Relaxed structures from a DFT study of InMe3 adsorbed on AlN(0001), with OH on three in four of the top Al atoms and H2O on the rest

They can include metastable forms and reference structures, such as a clean host or a free molecule. Learned potentials proposed many of the starting structures, and made any amorphous part.

A slab (Al48C3H33InN48O12), relaxed in r2SCAN+rVV10 with the first 57 atoms held:
145
Lattice="10.7517 0 0 -5.3759 9.3113 0 0 0 32" pbc="T T F"
H 1.787 0.009 5.001
H -0.886 1.552 5
H 1.787 3.095 5.001
H 7.163 3.113 5
H 4.49 4.656 5.001
H 1.786 6.216 5.001
H 7.163 6.199 5.001
H -0.886 7.76 5.001
H 1.787 9.302 5.001
N 7.169 0.002 6.023
N 4.48 1.552 6.023
N 9.854 1.552 6.022
N 1.793 3.105 6.023
N 7.169 3.102 6.023
N -0.896 4.656 6.023
N 4.478 4.656 6.023
N -3.583 6.209 6.023
N 1.793 6.206 6.023
N -0.898 7.76 6.023
N 4.48 7.759 6.023
N -3.583 9.31 6.023
Al 3.62 0.064 6.588
Al 0.896 1.552 6.617
Al 6.199 1.552 6.587
Al 3.621 3.04 6.587
Al -1.756 3.167 6.588
Al 0.823 4.655 6.587
Al 6.272 4.655 6.618
Al -1.755 6.144 6.587
Al 3.62 6.271 6.587
Al 0.896 7.76 6.617
Al 6.199 7.759 6.587
Al 3.621 9.248 6.588
N 3.584 0 8.482
N 8.96 0 8.482
N 0.896 1.552 8.482
N 6.272 1.552 8.482
N -1.792 3.104 8.482
N 3.584 3.104 8.482
N 0.896 4.656 8.482
N 6.272 4.656 8.482
N -1.792 6.207 8.482
N 3.584 6.207 8.482
N -4.48 7.759 8.482
N 0.896 7.759 8.482
Al 1.792 0 9.071
Al 7.168 0 9.071
Al -0.896 1.552 9.071
Al 4.48 1.552 9.071
Al 1.792 3.104 9.071
Al 7.168 3.104 9.071
Al -0.896 4.656 9.071
Al 4.48 4.656 9.071
Al -3.584 6.207 9.071
Al 1.792 6.207 9.071
Al -0.896 7.759 9.071
Al 4.48 7.759 9.071
N -0.892 1.552 10.949
N 7.163 3.103 10.947
N -0.882 4.649 10.95
N 4.478 4.654 10.945
N -3.578 6.199 10.946
N 4.485 7.757 10.948
N 1.787 0.013 10.954
N 4.483 1.552 10.963
N 1.794 3.102 10.96
N 1.781 6.214 10.955
N -0.901 7.766 10.952
N 1.788 9.307 10.96
Al 8.966 0.001 11.548
Al 3.578 6.205 11.548
Al -4.467 7.76 11.541
Al 3.575 0.006 11.582
Al 0.891 1.562 11.596
Al 6.273 1.555 11.578
Al 3.584 3.105 11.584
Al 8.958 3.105 11.562
Al 6.266 4.65 11.556
Al 0.905 4.652 11.591
Al -1.777 6.197 11.551
Al 0.88 7.759 11.579
N 8.945 3.101 13.425
N 6.262 4.657 13.428
N -1.773 6.18 13.419
N 3.577 6.217 13.417
N -4.459 7.742 13.417
N 3.592 9.291 13.429
N 3.556 0.011 13.468
N 6.29 1.549 13.479
N 0.873 1.571 13.486
N 3.599 3.113 13.467
N 0.924 4.661 13.485
N 0.859 7.771 13.47
Al -3.563 6.188 13.959
Al 4.496 7.745 13.963
Al 1.799 9.299 13.999
Al 1.76 0.003 14.083
Al 4.483 1.547 14.075
Al 9.818 1.556 14.071
Al 1.804 3.108 14.121
Al 7.171 3.126 14.07
Al -0.883 4.624 14.072
Al 4.478 4.681 14.056
Al 1.795 6.231 14.067
Al -0.945 7.749 14.074
O 9.441 1.418 15.788
O 4.406 1.483 15.822
O 7.013 3.379 15.814
O -0.913 4.346 15.784
O 4.472 5.06 15.78
O -3.389 6.097 15.8
O 1.878 6.548 15.8
O -1.25 7.554 15.796
O 4.693 7.664 15.794
O -3.948 9.084 15.796
O 1.964 9.104 15.829
O 2.008 2.982 15.88
H 2.884 2.567 16.043
H -2.53 6.599 16.035
H 4.735 6.693 16.049
H 1.987 8.097 16.042
H 5.559 8.179 16.017
H 8.165 0.264 16.129
H 7.402 5.14 16.069
H 5.158 1.833 16.311
H -1.023 2.184 16.303
H 7.695 2.951 16.341
H 2.476 5.985 16.309
H -1.265 8.354 16.333
H 1.444 0.513 16.412
H 4.889 4.466 16.413
H -0.403 4.885 16.397
H 0.473 5.898 17.84
H 0.011 1.025 18.01
H 4.387 3.045 18.05
In 1.617 3.338 18.182
H 4.02 4.729 18.5
H -0.743 4.798 18.533
C 0.316 5.063 18.527
H 1.64 0.577 18.557
C 0.856 1.334 18.628
C 3.732 3.686 18.646
H 0.568 5.427 19.527
H 0.511 1.336 19.665
H 3.916 3.439 19.695

A slab (Al48C3H33InN48O12), relaxed in r2SCAN+rVV10 with the first 57 atoms held:
145
Lattice="10.7517 0 0 -5.3759 9.3113 0 0 0 32" pbc="T T F"
H 1.787 0.009 5.001
H -0.886 1.552 5
H 1.787 3.095 5.001
H 7.163 3.113 5
H 4.49 4.656 5.001
H 1.786 6.216 5.001
H 7.163 6.199 5.001
H -0.886 7.76 5.001
H 1.787 9.302 5.001
N 7.169 0.002 6.023
N 4.48 1.552 6.023
N 9.854 1.552 6.022
N 1.793 3.105 6.023
N 7.169 3.102 6.023
N -0.896 4.656 6.023
N 4.478 4.656 6.023
N -3.583 6.209 6.023
N 1.793 6.206 6.023
N -0.898 7.76 6.023
N 4.48 7.759 6.023
N -3.583 9.31 6.023
Al 3.62 0.064 6.588
Al 0.896 1.552 6.617
Al 6.199 1.552 6.587
Al 3.621 3.04 6.587
Al -1.756 3.167 6.588
Al 0.823 4.655 6.587
Al 6.272 4.655 6.618
Al -1.755 6.144 6.587
Al 3.62 6.271 6.587
Al 0.896 7.76 6.617
Al 6.199 7.759 6.587
Al 3.621 9.248 6.588
N 3.584 0 8.482
N 8.96 0 8.482
N 0.896 1.552 8.482
N 6.272 1.552 8.482
N -1.792 3.104 8.482
N 3.584 3.104 8.482
N 0.896 4.656 8.482
N 6.272 4.656 8.482
N -1.792 6.207 8.482
N 3.584 6.207 8.482
N -4.48 7.759 8.482
N 0.896 7.759 8.482
Al 1.792 0 9.071
Al 7.168 0 9.071
Al -0.896 1.552 9.071
Al 4.48 1.552 9.071
Al 1.792 3.104 9.071
Al 7.168 3.104 9.071
Al -0.896 4.656 9.071
Al 4.48 4.656 9.071
Al -3.584 6.207 9.071
Al 1.792 6.207 9.071
Al -0.896 7.759 9.071
Al 4.48 7.759 9.071
N 1.782 0.006 10.946
N 9.848 1.554 10.942
N -3.579 6.198 10.945
N 4.483 1.555 10.955
N 1.797 3.105 10.958
N 7.161 3.11 10.95
N -0.881 4.651 10.951
N 4.479 4.656 10.958
N 1.79 6.211 10.966
N -0.895 7.762 10.952
N 4.481 7.75 10.951
N 1.79 9.308 10.955
Al 3.576 0.008 11.546
Al 6.275 7.749 11.55
Al 0.881 1.562 11.556
Al 6.275 1.556 11.569
Al -1.797 3.11 11.563
Al 3.589 3.103 11.588
Al 0.904 4.652 11.596
Al 6.268 4.659 11.58
Al -1.785 6.195 11.556
Al 3.585 6.204 11.587
Al 0.892 7.761 11.571
Al 3.592 9.306 11.556
N 3.552 0.005 13.423
N 0.856 1.558 13.423
N 8.946 3.118 13.43
N -1.768 6.192 13.427
N -4.462 7.746 13.422
N 3.592 9.293 13.43
N 6.286 1.548 13.458
N 3.602 3.091 13.479
N 0.924 4.647 13.498
N 6.267 4.671 13.455
N 3.584 6.205 13.481
N 0.874 7.776 13.465
Al 1.756 0.008 13.966
Al 7.185 0.002 14.003
Al 9.814 1.561 14.05
Al -0.928 7.758 13.985
Al 4.489 1.523 14.079
Al 1.8 3.062 14.083
Al 7.168 3.122 14.067
Al -0.889 4.636 14.09
Al 4.482 4.657 14.092
Al -3.562 6.207 14.055
Al 1.791 6.22 14.083
Al 4.504 7.755 14.066
O 1.508 0.062 15.794
O 4.482 1.106 15.785
O 9.544 1.499 15.782
O 1.798 2.676 15.799
O 6.94 3.257 15.8
O -0.98 4.492 15.825
O -3.378 6.393 15.806
O 1.731 6.556 15.805
O -1.218 7.82 15.802
O 4.686 7.938 15.805
O 1.991 9.105 15.835
O 4.568 4.622 15.871
H -2.096 7.335 16.012
H 1.956 8.1 16.04
H -4.744 8.908 16.021
H 8.225 0.182 16.139
H 1.505 1.034 16.057
H 5.421 4.175 16.078
H -1.211 8.783 16.085
H -0.971 2.325 16.227
H -3.099 5.57 16.232
H 2.548 2.943 16.339
H 4.922 7.158 16.322
H 5.061 1.563 16.403
H 7.615 2.905 16.384
H -0.37 4.988 16.378
H 2.035 5.98 16.517
H 1.29 4.291 17.639
H 6.105 6.676 18.085
H 5.784 2.661 18.159
In 4.037 4.822 18.18
H 4.124 2.047 18.355
C 1.839 4.897 18.363
H 1.403 5.897 18.416
C 4.822 2.836 18.645
H 4.618 7.517 18.57
C 5.193 6.597 18.68
H 1.675 4.43 19.339
H 4.982 2.751 19.722
H 5.491 6.511 19.728

A slab (Al48C3H33InN48O12), relaxed in r2SCAN+rVV10 with the first 57 atoms held:
145
Lattice="10.7517 0 0 -5.3759 9.3113 0 0 0 32" pbc="T T F"
H 1.787 0.009 5.001
H -0.886 1.552 5
H 1.787 3.095 5.001
H 7.163 3.113 5
H 4.49 4.656 5.001
H 1.786 6.216 5.001
H 7.163 6.199 5.001
H -0.886 7.76 5.001
H 1.787 9.302 5.001
N 7.169 0.002 6.023
N 4.48 1.552 6.023
N 9.854 1.552 6.022
N 1.793 3.105 6.023
N 7.169 3.102 6.023
N -0.896 4.656 6.023
N 4.478 4.656 6.023
N -3.583 6.209 6.023
N 1.793 6.206 6.023
N -0.898 7.76 6.023
N 4.48 7.759 6.023
N -3.583 9.31 6.023
Al 3.62 0.064 6.588
Al 0.896 1.552 6.617
Al 6.199 1.552 6.587
Al 3.621 3.04 6.587
Al -1.756 3.167 6.588
Al 0.823 4.655 6.587
Al 6.272 4.655 6.618
Al -1.755 6.144 6.587
Al 3.62 6.271 6.587
Al 0.896 7.76 6.617
Al 6.199 7.759 6.587
Al 3.621 9.248 6.588
N 3.584 0 8.482
N 8.96 0 8.482
N 0.896 1.552 8.482
N 6.272 1.552 8.482
N -1.792 3.104 8.482
N 3.584 3.104 8.482
N 0.896 4.656 8.482
N 6.272 4.656 8.482
N -1.792 6.207 8.482
N 3.584 6.207 8.482
N -4.48 7.759 8.482
N 0.896 7.759 8.482
Al 1.792 0 9.071
Al 7.168 0 9.071
Al -0.896 1.552 9.071
Al 4.48 1.552 9.071
Al 1.792 3.104 9.071
Al 7.168 3.104 9.071
Al -0.896 4.656 9.071
Al 4.48 4.656 9.071
Al -3.584 6.207 9.071
Al 1.792 6.207 9.071
Al -0.896 7.759 9.071
Al 4.48 7.759 9.071
N 1.781 0.006 10.95
N 9.848 1.56 10.945
N -3.579 6.197 10.947
N 4.487 7.753 10.946
N 4.482 1.553 10.953
N 1.795 3.104 10.957
N 7.163 3.11 10.951
N -0.887 4.654 10.962
N 4.483 4.654 10.954
N 1.788 6.209 10.958
N -0.897 7.763 10.954
N 1.792 9.303 10.951
Al 3.575 0.008 11.55
Al 3.594 9.306 11.549
Al 0.88 1.563 11.561
Al 6.277 1.553 11.558
Al 3.589 3.104 11.579
Al 8.95 3.111 11.578
Al 0.905 4.654 11.592
Al 6.27 4.657 11.588
Al -1.789 6.203 11.567
Al 3.586 6.205 11.568
Al 6.279 7.745 11.554
Al 0.893 7.757 11.571
N 3.551 0.011 13.434
N 6.285 1.535 13.435
N 0.857 1.559 13.43
N -1.777 6.211 13.447
N 3.586 6.211 13.441
N -4.455 7.74 13.432
N 3.598 9.293 13.418
N 3.6 3.09 13.465
N 8.938 3.123 13.461
N 0.924 4.65 13.493
N 6.269 4.667 13.468
N 0.877 7.767 13.463
Al 1.755 0.008 13.971
Al 4.493 1.537 14.043
Al 4.5 7.746 14.044
Al -0.92 7.769 14.011
Al 1.815 9.306 13.991
Al 9.814 1.556 14.061
Al 1.802 3.068 14.086
Al 7.144 3.102 14.095
Al -0.88 4.651 14.067
Al 4.474 4.664 14.083
Al -3.57 6.201 14.089
Al 1.808 6.222 14.081
O 1.5 0.044 15.799
O 4.604 1.193 15.79
O 9.554 1.407 15.788
O 1.773 2.709 15.806
O 6.808 2.933 15.8
O -1.01 4.667 15.817
O 4.289 4.791 15.82
O 1.86 6.471 15.826
O 4.731 7.893 15.78
O -0.92 8.071 15.811
O 2.011 9.123 15.823
O -3.308 6.171 15.855
H -2.488 5.636 15.993
H -4.742 8.856 16.02
H -0.844 9.167 15.968
H 8.226 0.287 16.096
H 1.472 1 16.09
H 2.039 8.143 16.064
H 5.384 1.623 16.188
H -1.149 2.222 16.3
H 2.469 3.1 16.344
H 4.938 4.306 16.34
H -0.253 4.958 16.336
H 2.567 5.97 16.259
H 4.734 7.098 16.326
H -1.604 7.706 16.395
H 7.273 3.414 16.489
H -2.207 3.932 18.012
H 4.24 6.058 18.087
H -2.441 8.782 18.093
In 7.031 6.277 18.194
H 6.9 3.483 18.541
H -1.217 7.546 18.486
H 4.657 7.749 18.457
C 7.691 4.232 18.626
C 4.934 6.709 18.623
C -2.257 7.848 18.63
H 8.032 4.214 19.664
H 4.81 6.496 19.689
H -2.372 8.071 19.694

A slab (Al48C3H33InN48O12), relaxed in r2SCAN+rVV10 with the first 57 atoms held:
145
Lattice="10.7517 0 0 -5.3759 9.3113 0 0 0 32" pbc="T T F"
H 1.787 0.009 5.001
H -0.886 1.552 5
H 1.787 3.095 5.001
H 7.163 3.113 5
H 4.49 4.656 5.001
H 1.786 6.216 5.001
H 7.163 6.199 5.001
H -0.886 7.76 5.001
H 1.787 9.302 5.001
N 7.169 0.002 6.023
N 4.48 1.552 6.023
N 9.854 1.552 6.022
N 1.793 3.105 6.023
N 7.169 3.102 6.023
N -0.896 4.656 6.023
N 4.478 4.656 6.023
N -3.583 6.209 6.023
N 1.793 6.206 6.023
N -0.898 7.76 6.023
N 4.48 7.759 6.023
N -3.583 9.31 6.023
Al 3.62 0.064 6.588
Al 0.896 1.552 6.617
Al 6.199 1.552 6.587
Al 3.621 3.04 6.587
Al -1.756 3.167 6.588
Al 0.823 4.655 6.587
Al 6.272 4.655 6.618
Al -1.755 6.144 6.587
Al 3.62 6.271 6.587
Al 0.896 7.76 6.617
Al 6.199 7.759 6.587
Al 3.621 9.248 6.588
N 3.584 0 8.482
N 8.96 0 8.482
N 0.896 1.552 8.482
N 6.272 1.552 8.482
N -1.792 3.104 8.482
N 3.584 3.104 8.482
N 0.896 4.656 8.482
N 6.272 4.656 8.482
N -1.792 6.207 8.482
N 3.584 6.207 8.482
N -4.48 7.759 8.482
N 0.896 7.759 8.482
Al 1.792 0 9.071
Al 7.168 0 9.071
Al -0.896 1.552 9.071
Al 4.48 1.552 9.071
Al 1.792 3.104 9.071
Al 7.168 3.104 9.071
Al -0.896 4.656 9.071
Al 4.48 4.656 9.071
Al -3.584 6.207 9.071
Al 1.792 6.207 9.071
Al -0.896 7.759 9.071
Al 4.48 7.759 9.071
N 9.85 1.555 10.941
N 7.161 3.106 10.949
N 4.475 4.653 10.947
N 4.487 7.756 10.946
N 1.788 0.007 10.952
N 4.485 1.551 10.959
N 1.792 3.104 10.955
N -0.883 4.657 10.956
N -3.578 6.198 10.955
N 1.787 6.212 10.958
N -0.899 7.762 10.953
N 1.789 9.306 10.958
Al -4.474 7.755 11.549
Al 3.582 0.004 11.572
Al 0.883 1.562 11.56
Al 6.275 1.554 11.574
Al -1.794 3.112 11.558
Al 3.584 3.1 11.58
Al 0.906 4.654 11.595
Al 6.259 4.651 11.563
Al -1.778 6.203 11.572
Al 3.584 6.209 11.563
Al 0.885 7.758 11.577
Al 3.591 9.307 11.553
N 0.858 1.556 13.428
N 8.946 3.119 13.423
N 6.248 4.657 13.439
N 3.589 6.219 13.433
N -4.454 7.746 13.434
N 3.595 9.293 13.426
N 3.562 0.008 13.457
N 6.293 1.549 13.473
N 3.59 3.092 13.462
N 0.926 4.655 13.495
N -1.774 6.197 13.459
N 0.869 7.769 13.462
Al 1.767 0.013 13.984
Al 9.814 1.561 14.044
Al 7.169 3.123 14.046
Al -3.571 6.189 13.98
Al 1.808 9.298 13.998
Al 4.487 1.544 14.089
Al 1.796 3.069 14.091
Al -0.879 4.633 14.097
Al 4.452 4.664 14.067
Al 1.806 6.232 14.065
Al -0.922 7.759 14.091
Al 4.497 7.751 14.056
O 1.486 0.055 15.806
O 4.499 1.33 15.819
O 9.525 1.482 15.776
O 1.752 2.672 15.806
O 7.044 3.386 15.808
O -0.966 4.449 15.819
O 4.271 4.83 15.806
O 7.135 5.918 15.79
O 1.888 6.544 15.801
O 4.7 7.881 15.806
O 2 9.101 15.825
O -1.071 7.842 15.852
H 7.136 4.891 15.968
H 2.002 8.086 16.024
H -4.76 8.897 16.035
H 8.223 0.201 16.128
H 1.492 1.025 16.078
H -1.079 8.799 16.078
H -0.922 2.275 16.24
H 2.589 6.044 16.245
H 5.258 1.591 16.346
H 7.787 3.026 16.307
H 4.806 7.032 16.253
H 2.471 2.993 16.358
H 4.783 4.251 16.377
H -0.298 4.803 16.413
H -3.039 6.362 16.442
H 1.097 5.178 17.772
H -3.706 7.58 17.997
In -0.876 7.171 18.115
H 6.17 0.073 18.166
H 4.506 0.591 18.504
C 0.322 5.383 18.512
H 7.331 5.884 18.468
C -3.034 6.904 18.531
H -0.304 4.496 18.628
C -0.123 9.131 18.701
H 0.831 5.558 19.464
H -3.092 7.19 19.586
H 0.098 9.138 19.77

A slab (Al48C3H33InN48O12), relaxed in r2SCAN+rVV10 with the first 57 atoms held:
145
Lattice="10.7517 0 0 -5.3759 9.3113 0 0 0 32" pbc="T T F"
H 1.787 0.009 5.001
H -0.886 1.552 5
H 1.787 3.095 5.001
H 7.163 3.113 5
H 4.49 4.656 5.001
H 1.786 6.216 5.001
H 7.163 6.199 5.001
H -0.886 7.76 5.001
H 1.787 9.302 5.001
N 7.169 0.002 6.023
N 4.48 1.552 6.023
N 9.854 1.552 6.022
N 1.793 3.105 6.023
N 7.169 3.102 6.023
N -0.896 4.656 6.023
N 4.478 4.656 6.023
N -3.583 6.209 6.023
N 1.793 6.206 6.023
N -0.898 7.76 6.023
N 4.48 7.759 6.023
N -3.583 9.31 6.023
Al 3.62 0.064 6.588
Al 0.896 1.552 6.617
Al 6.199 1.552 6.587
Al 3.621 3.04 6.587
Al -1.756 3.167 6.588
Al 0.823 4.655 6.587
Al 6.272 4.655 6.618
Al -1.755 6.144 6.587
Al 3.62 6.271 6.587
Al 0.896 7.76 6.617
Al 6.199 7.759 6.587
Al 3.621 9.248 6.588
N 3.584 0 8.482
N 8.96 0 8.482
N 0.896 1.552 8.482
N 6.272 1.552 8.482
N -1.792 3.104 8.482
N 3.584 3.104 8.482
N 0.896 4.656 8.482
N 6.272 4.656 8.482
N -1.792 6.207 8.482
N 3.584 6.207 8.482
N -4.48 7.759 8.482
N 0.896 7.759 8.482
Al 1.792 0 9.071
Al 7.168 0 9.071
Al -0.896 1.552 9.071
Al 4.48 1.552 9.071
Al 1.792 3.104 9.071
Al 7.168 3.104 9.071
Al -0.896 4.656 9.071
Al 4.48 4.656 9.071
Al -3.584 6.207 9.071
Al 1.792 6.207 9.071
Al -0.896 7.759 9.071
Al 4.48 7.759 9.071
N 1.783 0.005 10.953
N 4.482 1.553 10.958
N 9.849 1.555 10.952
N 1.8 3.108 10.963
N 7.154 3.108 10.95
N -0.885 4.652 10.96
N 4.48 4.656 10.963
N -3.575 6.201 10.954
N 1.784 6.215 10.98
N -0.886 7.759 10.974
N 4.483 7.754 10.952
N 1.787 9.301 10.965
Al 3.58 0.007 11.541
Al 0.889 1.565 11.538
Al 8.94 3.113 11.546
Al 6.275 7.748 11.546
Al 3.584 9.303 11.547
Al 6.273 1.551 11.57
Al 3.594 3.1 11.581
Al 0.9 4.651 11.587
Al 6.271 4.66 11.57
Al -1.783 6.195 11.564
Al 3.586 6.208 11.563
Al 0.899 7.765 11.603
N 3.552 0.001 13.422
N 0.871 1.568 13.415
N 8.919 3.112 13.418
N 6.267 4.679 13.45
N 3.584 6.219 13.448
N -4.466 7.747 13.429
N 3.598 9.302 13.425
N 6.277 1.543 13.45
N 3.61 3.089 13.48
N 0.916 4.646 13.498
N -1.767 6.186 13.453
N 0.89 7.77 13.552
Al 1.759 0.008 13.946
Al 9.829 1.567 13.937
Al 4.492 4.665 14.047
Al 1.809 6.204 14.047
Al -0.937 7.763 14.002
Al 4.498 7.766 14.048
Al 7.199 0.04 14.1
Al 4.496 1.516 14.078
Al 1.814 3.07 14.082
Al 7.129 3.119 14.076
Al -0.897 4.621 14.08
Al -3.57 6.204 14.062
O 1.552 0.075 15.777
O 7.458 0.246 15.841
O 4.474 1.082 15.788
O 9.689 1.721 15.766
O 1.838 2.68 15.805
O 6.809 3.294 15.787
O -1.002 4.265 15.793
O 4.273 4.903 15.79
O -3.429 6.388 15.818
O -1.263 7.785 15.816
O 4.584 7.973 15.804
O 2.098 6.069 15.858
H 8.852 1.261 16.048
H -1.089 2.74 15.978
H 3.002 5.552 16.016
H -2.135 7.276 16.032
H 1.593 1.034 16.079
H -1.269 8.746 16.105
H -4.664 8.95 16.084
H 2.641 8.867 16.227
H 2.603 2.95 16.331
H 7.42 5.549 16.29
H 4.895 7.194 16.281
H 5.174 1.428 16.35
H 4.733 4.365 16.445
H 7.16 2.702 16.454
H -0.468 4.504 16.579
H 0.895 7.435 16.838
C 1.641 6.688 17.088
H 2.499 7.152 17.577
H 1.207 5.915 17.727
H 3.785 2.799 17.875
H 0.011 0.452 18.19
In 0.954 3.132 18.373
H 3.545 4.498 18.391
H 1.779 0.419 18.47
C 3.214 3.466 18.538
C 0.839 0.916 18.732
H 3.484 3.179 19.56
H 0.662 0.757 19.799

A slab (Al48C3H33InN48O12), relaxed in r2SCAN+rVV10 with the first 57 atoms held:
145
Lattice="10.7517 0 0 -5.3759 9.3113 0 0 0 32" pbc="T T F"
H 1.787 0.009 5.001
H -0.886 1.552 5
H 1.787 3.095 5.001
H 7.163 3.113 5
H 4.49 4.656 5.001
H 1.786 6.216 5.001
H 7.163 6.199 5.001
H -0.886 7.76 5.001
H 1.787 9.302 5.001
N 7.169 0.002 6.023
N 4.48 1.552 6.023
N 9.854 1.552 6.022
N 1.793 3.105 6.023
N 7.169 3.102 6.023
N -0.896 4.656 6.023
N 4.478 4.656 6.023
N -3.583 6.209 6.023
N 1.793 6.206 6.023
N -0.898 7.76 6.023
N 4.48 7.759 6.023
N -3.583 9.31 6.023
Al 3.62 0.064 6.588
Al 0.896 1.552 6.617
Al 6.199 1.552 6.587
Al 3.621 3.04 6.587
Al -1.756 3.167 6.588
Al 0.823 4.655 6.587
Al 6.272 4.655 6.618
Al -1.755 6.144 6.587
Al 3.62 6.271 6.587
Al 0.896 7.76 6.617
Al 6.199 7.759 6.587
Al 3.621 9.248 6.588
N 3.584 0 8.482
N 8.96 0 8.482
N 0.896 1.552 8.482
N 6.272 1.552 8.482
N -1.792 3.104 8.482
N 3.584 3.104 8.482
N 0.896 4.656 8.482
N 6.272 4.656 8.482
N -1.792 6.207 8.482
N 3.584 6.207 8.482
N -4.48 7.759 8.482
N 0.896 7.759 8.482
Al 1.792 0 9.071
Al 7.168 0 9.071
Al -0.896 1.552 9.071
Al 4.48 1.552 9.071
Al 1.792 3.104 9.071
Al 7.168 3.104 9.071
Al -0.896 4.656 9.071
Al 4.48 4.656 9.071
Al -3.584 6.207 9.071
Al 1.792 6.207 9.071
Al -0.896 7.759 9.071
Al 4.48 7.759 9.071
N 1.783 0.005 10.956
N 4.482 1.553 10.96
N 9.849 1.555 10.955
N 1.8 3.108 10.965
N 7.153 3.108 10.952
N -0.885 4.651 10.962
N 4.48 4.656 10.965
N -3.574 6.201 10.956
N 1.784 6.215 10.982
N -0.886 7.759 10.977
N 4.483 7.754 10.954
N 1.787 9.302 10.968
Al 3.58 0.007 11.54
Al 0.889 1.565 11.537
Al 8.94 3.113 11.544
Al 6.275 7.748 11.544
Al 3.584 9.302 11.545
Al 6.273 1.551 11.569
Al 3.594 3.1 11.579
Al 0.9 4.651 11.585
Al 6.271 4.66 11.568
Al -1.783 6.195 11.562
Al 3.586 6.209 11.561
Al 0.899 7.765 11.601
N 3.552 0.001 13.423
N 0.871 1.569 13.416
N 8.919 3.112 13.418
N 6.268 4.679 13.45
N 3.584 6.219 13.448
N -4.465 7.747 13.428
N 3.597 9.302 13.426
N 6.276 1.544 13.451
N 3.609 3.09 13.481
N 0.916 4.645 13.499
N -1.766 6.186 13.453
N 0.891 7.771 13.554
Al 1.759 0.008 13.941
Al 9.828 1.568 13.934
Al 4.492 4.665 14.044
Al 1.809 6.204 14.044
Al -0.937 7.763 13.998
Al 4.498 7.766 14.045
Al 7.199 0.04 14.098
Al 4.495 1.516 14.074
Al 1.813 3.07 14.082
Al 7.128 3.12 14.073
Al -0.897 4.62 14.075
Al -3.57 6.204 14.059
O 1.542 0.062 15.774
O 7.453 0.25 15.842
O 4.463 1.097 15.79
O 9.692 1.724 15.766
O 1.85 2.693 15.813
O 6.814 3.293 15.787
O -0.994 4.264 15.792
O 4.279 4.9 15.79
O -3.425 6.385 15.817
O -1.263 7.789 15.815
O 4.594 7.972 15.804
O 2.103 6.072 15.859
H 8.853 1.266 16.047
H -1.088 2.744 15.974
H 3.002 5.551 16.019
H -2.135 7.279 16.028
H 1.576 1.012 16.09
H -1.275 8.75 16.101
H -4.681 8.93 16.064
H 2.634 8.87 16.229
H 5.183 1.423 16.339
H 2.667 2.906 16.284
H 7.428 5.544 16.285
H 4.9 7.186 16.274
H 7.152 2.679 16.442
H 4.761 4.369 16.435
H -0.449 4.512 16.565
H 0.896 7.437 16.832
C 1.639 6.689 17.086
H 2.493 7.151 17.583
H 1.202 5.913 17.722
H 3.823 2.806 17.928
H 0.017 0.468 18.194
In 1.007 3.135 18.347
H 3.571 4.516 18.4
H 1.785 0.418 18.469
C 3.246 3.487 18.571
C 0.852 0.929 18.727
H 3.5 3.227 19.603
H 0.678 0.792 19.797
